Calculated properties

According to r²SCAN ΔSCF on r²SCAN+rVV10 geometries, a Zr atom (in C4H13N2OZr; bonded to O and 2 N, and to 2 O of the surface) of the adsorbed product of the step O-Zr(NMe2)3* + H2O → O-Zr(NMe2)2(OH)* + HNMe2 (earlier: Zr(NMe2)4 binds at O-H and loses NMe2 as HNMe2) on am-InGaZnO4 with a surface OH concentration of 6.9 per nm² (adsorbate coverage of 0.86 per nm²) (remark: not checked against measurements; one small patch, and a learned potential made the glass; the surface is metastable, as it has a lower form; the product may have lower forms; less sure for a transition metal in a compound) has a core-level Zr 3d5/2 binding-energy shift relative to Zr bonded to 4 N in gaseous Zr(NMe2)4 of 0.69 eV, an initial-state part of the Zr 3d5/2 shift (relative to Zr bonded to 4 N in gaseous Zr(NMe2)4) of 1.24 eV and a final-state (screening) part of the Zr 3d5/2 shift (relative to Zr bonded to 4 N in gaseous Zr(NMe2)4) of -0.55 eV. According to HSE06 ΔSCF on r²SCAN+rVV10 geometries, a Zr atom (in Cl3Zr; bonded to 3 Cl, and to 2 O of the surface) of reacted ZrCl4 (split into Cl3Zr (on Al and O) and Cl (on Al)) on bare a-Al2O3 (adsorbate coverage of 0.90 per nm²) (remark: not checked against measurements; one small patch, and a learned potential made the glass; other products may be lower; less sure for a transition metal in a compound) has a Zr 3d5/2 BE shift from Zr with 4 bonded Cl neighbors in ZrCl4 vapor of -0.61 eV. According to HSE06 ΔSCF on r²SCAN+rVV10 geometries, a surface Zr atom (bonded to 6 O, and to O of the adsorbate; 1.4 Å below the adsorbate-free surface's top heavy atom; one of 2 alike) beside intact adsorbed O3 on clean m-ZrO2(-111) (adsorbate coverage of 0.75 per nm²) (remark: its lab check passed, but had no case like this; less sure for a transition metal in a compound) has a Zr 3d5/2 CLS relative to the substrate component of -0.02 eV. According to PBEsol ΔSCF on r²SCAN+rVV10 geometries, a Zr atom (bonded to 4 N, and to Cu of the surface) of intact adsorbed Zr(NEtMe)4 on uncovered (111) face of copper (adsorbate coverage of 0.67 per nm²) (remark: not checked against measurements; less sure for a transition metal in a compound) has a core-level Zr 3d5/2 binding-energy shift (relative to Zr bonded to 4 N in gaseous Zr(NEtMe)4, after adding the adsorbate-free surface's work function) of 0.27 eV. At the r²SCAN ΔSCF on r²SCAN+rVV10 geometries level, a Zr atom (bonded to 4 Cl, and to 3 O of the surface) of intact adsorbed ZrCl4 on AlN(0001) slab with a mixed top termination of 75% Al–OH and 25% Al–H2O (adsorbate coverage of 1.00 per nm²) (remark: not checked against measurements; the slab has an unscreened polarization field; the surface is metastable, as it has a lower form; partly dissociated, with a bond stretched by over 18%; a bond of the surface opens; less sure for a transition metal in a compound) shows a Zr 3d5/2 BE shift from Zr with 4 bonded Cl neighbors in ZrCl4 vapor of -2.18 eV, an initial-state contribution to the Zr 3d5/2 core-level shift relative to Zr bonded to 4 Cl in gas-phase ZrCl4 of -1.05 eV and a final-state relaxation contribution to the Zr 3d5/2 chemical shift from zirconium bonded to 4 chlorine atoms in the free ZrCl4 molecule of -1.13 eV. At the r²SCAN ΔSCF on r²SCAN+rVV10 geometries level, a Zr atom (in Cl3Zr; bonded to 3 Cl, and to Si of the surface) of the adsorbed product of the step Si-H* + ZrCl4 → Si-ZrCl3* + HCl on Si0.5Ge0.5(100)-(2×1), with one H on each dimer atom (coverage 0.82 per nm²) (remark: not checked against measurements; one random arrangement of the alloy; the product may have lower forms; less sure, as electrons probably drifted into a level that the hole pulls down; less sure for a transition metal in a compound) shows a Zr 3d5/2 BE shift from Zr with 4 bonded Cl neighbors in ZrCl4 vapor of -3.16 eV and a final-state relaxation contribution to the Zr 3d5/2 chemical shift from zirconium bonded to 4 chlorine atoms in the free ZrCl4 molecule of -2.49 eV. At the r²SCAN ΔSCF on r²SCAN+rVV10 geometries level, a Zr atom (in C9H17N2Zr; bonded to 2 N and 5 C, and to O of the surface) of the adsorbed product of the step O-H* + ZrCp(NMe2)3 → O-Zr(C5H5)(NMe2)2* + HNMe2 on am-Ta2O5 with a surface OH concentration of 4.7 per nm² (adsorbate coverage of 0.79 per nm²) (remark: not checked against measurements; one small patch, and a learned potential made the glass; the surface is metastable, as it has a lower form; the product may have lower forms; less sure for a transition metal in a compound) shows a Zr 3d5/2 BE shift relative to Zr with 3 N and 5 C neighbors in free ZrCp(NMe2)3 molecules of 0.17 eV, an initial-state part of the Zr 3d5/2 shift (relative to Zr bonded to 3 N and 5 C in gaseous ZrCp(NMe2)3) of 0.90 eV and a final-state (screening) part of the Zr 3d5/2 shift (relative to Zr bonded to 3 N and 5 C in gaseous ZrCp(NMe2)3) of -0.73 eV.